## Sn6SiC [P3m1], +1.5% biaxial strain in the (0001) plane
PET-OMat-S (machine-learned potential) results
volume per atom: 29.9 Å^3/atom

## 2H-WSe₂, +1.8% [11-20]/[0001] shear strain
HSE12 results
calculated Eg (direct): 2.089 eV
measured: unstrained WSe2 (2H, P63/mmc): smallest direct gap 1.73 eV

## TaMnIr₂ [I-4m2]
HSE06 results
remark: not the ground state
net spin moment: 1.04 μ_B/atom

## Sc₃HfCu₂ [P4/mmm]
HSE06 results
density of states within about 0.2 eV of the Fermi energy: 0.664 states/eV per atom